First-principles data

Task: estimate the HSE06 (partly with r2SCAN force constants) + T-matrix and Boltzmann transport result for Fe on C's site in 3C-SiC (F-43m) (neutral, Fe relaxed off the site, like an interstitial beside a vacancy, 1e20 defects/cm³) (remark: the same calculation in r2SCAN missed its lab check; may not be converged in the phonon mesh; from a small supercell, whose images affect the defect strongly).
Answer: lattice thermal conductivity κ_L at 300 K for a boundary mean free path of 20 nm 27.3 W/mK, lattice thermal conductivity κ_L at 300 K for a boundary mean free path of 100 nm 53.5 W/mK and lattice thermal conductivity κ_L at 300 K for a boundary mean free path of 1000 nm 82.2 W/mK